DFT results

With SevenNet-0 (machine-learned potential), we obtain for tetragonal Sr$_2$CaMg$_3$ (space group P4/mmm) a single-crystal elastic constant C44 of 13.61 GPa, a Poisson's ratio ν$_H$ in the Hill approximation of 0.306, an aggregate compressional wave velocity V$_P$ of 3.759 km s⁻¹, a polycrystalline shear wave velocity of 1.986 km s⁻¹ and a Θ$_D$ (elastic) of 202.1 K.

With r2SCAN+SOC, we obtain for γ′-Pt$_3$Al (-2.25% axial strain along [111] at fixed cross-section) a mean density of states in a window of roughly ±0.2 eV centred on E$_F$ of 0.589 states/eV per atom, a Fermi-surface average of v$_F$ of 3.740 10⁵ m/s, a strain energy per atom of 10.15 meV atom⁻¹ and a uniaxial normal stress (compression negative) of -10.24 GPa.

Calculations on layered lithium niobite (+2.4% (11$\bar{2}$0) biaxial strain, out-of-plane dimension fixed) with HSE06 yield a theoretical energy band gap of 2.21 eV.

With HISS, we obtain for tetragonal BaCaLaNbO$_6$ (space group I$\bar{4}$) (remark: doubtful: it includes the strain energy of another functional's geometry) an energy of mixing ΔE$_{mix}$ (reference states: Ba$_2$LaNbO$_6$ and Ca$_2$LaNbO$_6$, both in space group I4/m) of -5.409 meV atom⁻¹.